Calculated properties

[r²SCAN+rVV10] COS adsorbed on bare W(110), coverage 0.88 per nm², intact (remark: at best metastable, as a reacted form is lower in r2SCAN+rVV10): shortest bond from adsorbate S to surface W = 2.44 Å, shortest bond from adsorbate O to surface W = 2.10 Å, shortest bond from adsorbate C to surface W = 2.10 Å, largest change in S–C bond distance upon adsorption = 0.276 Å, largest change in C–O bond distance upon adsorption = 0.214 Å